First-principles data

S vacancy in the near-interface region of amorphous SiO2 on a single MoS2 layer, 1.5 Å from interface 2 on the monolayer MoS2 side, 3-fold Mo-coordinated site by r²SCAN+rVV10 (remark: one site in one model; a nearby site is lower; the defect moves or rebonds away from this site; not converged with the cell's size; a broken-symmetry spin state; the same calculation in HSE06 missed its lab check) -> (0/-1) charge transition level above the VBM of monolayer MoS2 1.47 eV
sulfur vacancy near the interface between hexagonal BN and monolayer MoS2, 1.5 Å from interface 2 on the monolayer MoS2 side, 3-fold Mo-coordinated site by HISS (remark: one site in one model; includes a wider rearrangement of the stack; not converged with the cell's size; a broken-symmetry spin state; the same calculation in HSE06 missed its lab check) -> (0/-1) charge transition level above the VBM of monolayer MoS2 1.26 eV
onefold-coordinated O atom bonded to a single Al near the interface of amorphous Al2O3 on monolayer MoS2, depth in a-Al2O3 = 0.3 Å, relative to interface 2 by TASK (remark: one site in one model; a metastable level in HSE06; includes a wider rearrangement of the stack; the carrier is trapped on other atoms nearby; not converged with the cell's size; the same calculation in HSE06 missed its lab check) -> (+1/0) charge transition level above the VBM of monolayer MoS2 1.73 eV
O vacancy in the near-interface region of amorphous HfO2 on a single MoS2 layer, 1.1 Å from interface 1 in a-HfO2, coordinated by 2 Hf by HSE06+D3(BJ) (remark: one site in one model; one charge is only metastable; the defect moves or rebonds away from this site; not converged with the cell's size; a lower structure may be missing; this method missed its lab check) -> (+2/0) charge transition level above the VBM of monolayer MoS2 3.26 eV, transition level below conduction band of monolayer MoS2 (+2/0) -1.14 eV, (+2/0) charge transition level above the VBM of amorphous HfO2 4.09 eV, (+2/0) charge transition level below the CBM of amorphous HfO2 1.47 eV